F-covered Si(111) at 2.6 F atoms/nm², starting from the clean (2×2) reconstruction with adatoms and rest atoms, 1.53 nm^2 surface supercell
functional: r2SCAN+rVV10
remark: a rebuilt layer, which a real surface needn't reach; this method missed its lab check on level shifts
shift of the vacuum level from the unmodified surface (against the potential deep in the slab): 0.40 eV

OH/H-terminated GaN(10-10) (OH on every top Ga, H on every top N) with 1.0 HF nm⁻² adsorbed, 0.99 nm^2 surface supercell
functional: r2SCAN+rVV10
remark: a rebuilt layer, which a real surface needn't reach
shift of the vacuum level from the unmodified surface (against the potential deep in the slab): 0.07 eV

initially bare α-MoO3(010), after replacing 3.1 O per nm² by 2 F each, 1.29 nm² cell
functional: r2SCAN+rVV10
remark: the slab may be too thin
shift of the vacuum level from the unmodified surface (against the potential deep in the slab): -0.25 eV

α-quartz SiO2(10-10) with 7.6 vicinal silanols per nm², after replacing 7.6 OH per nm² by F, 1.31 nm^2 surface supercell
functional: r2SCAN+rVV10
shift of the vacuum level from the unmodified surface (against the potential deep in the slab): 0.89 eV

Ge(100)-(2×1), with one Cl on each dimer atom, after adsorbing 6.3 O per nm², 1.28 nm² cell
functional: rev-vdW-DF2//r2SCAN+rVV10
remark: a rebuilt layer, which a real surface needn't reach; r2SCAN+rVV10 missed its lab check on level shifts
shift of the vacuum level from the unmodified surface (against the potential deep in the slab): 0.00 eV

monolayer-H-terminated 4H-SiC(0001), one H per surface Si atom, after adsorbing 4.1 HF per nm², 0.98 nm^2 surface supercell
functional: r2SCAN+rVV10
remark: a rebuilt layer, which a real surface needn't reach; on the hexagonally stacked one of this polytype's two terraces; this method missed its lab check on level shifts
shift of the vacuum level from the unmodified surface (against the potential deep in the slab): 0.61 eV

initially bare (110)-oriented rutile GeO2 after replacement of 2.8 × 10¹⁴ O atoms/cm² with 2 Cl per atom removed, 1.07 nm^2 surface supercell
functional: r2SCAN+rVV10
remark: sensitive to the slab's thickness
shift of the vacuum level from the unmodified surface (against the potential deep in the slab): 0.03 eV

diamond(100)-(2×1), with one H on each dimer atom, after replacing 11.9 H per nm² by Br, 1.01 nm² cell
functional: r2SCAN+rVV10
remark: a rebuilt layer, which a real surface needn't reach; this method missed its lab check on level shifts
shift of the vacuum level from the unmodified surface (against the potential deep in the slab): 2.07 eV

initially clean InP(110) after adsorption of 4.1 I atoms per nm², 1.47 nm^2 surface supercell
functional: RPBE//r2SCAN+rVV10
remark: a rebuilt layer, which a real surface needn't reach; r2SCAN+rVV10 missed its lab check on level shifts
shift of the vacuum level from the unmodified surface (against the potential deep in the slab): 0.85 eV

rearranged form of fluorinated α-Al2O3(1-102), with terminal F and bridging F, after adsorbing 3.3 HF per nm², 1.22 nm^2 surface supercell
functional: rev-vdW-DF2//r2SCAN+rVV10
remark: a rebuilt layer, which a real surface needn't reach
shift of the vacuum level from the unmodified surface (against the potential deep in the slab): 0.75 eV

initially clean AlN(10-10) after adsorption of 8.6 F atoms per nm², 0.93 nm^2 surface supercell
functional: RPBE//r2SCAN+rVV10
remark: a rebuilt layer, which a real surface needn't reach
shift of the vacuum level from the unmodified surface (against the potential deep in the slab): 3.20 eV